Crystal; Case; Theory; Remark; Formation energy at charge -1 [eV]
interstitial O in amorphous InGaZnO4; at a site where it rests at charge 0 as a peroxide ion, with O bonded to Zn at 1.94 Å, In at 2.19 Å, and O bonded to In at 2.16 Å, In at 2.20 Å, In at 2.30 Å, Fermi level at the conduction band minimum, against ½O2; DD-PBE0; "a learned potential made the glass; not checked against measurements, and a related check on crystals missed; a single hole may be bound too weakly; one site in one model"; -0.11